Computed values

[rev-vdW-DF2] clean silver (111) surface, ordered monolayer of the thiol C2H6S (R-SH → RS* + ½ H2, R = ethyl), areal density 3.97 nm⁻², 2-molecule supercell (remark: without the metal adatoms that real thiolates bind): ⟨N_bonds⟩ (molecule–surface) = 2 per molecule, avg. bond length, adsorbate S to substrate Ag = 2.52 Å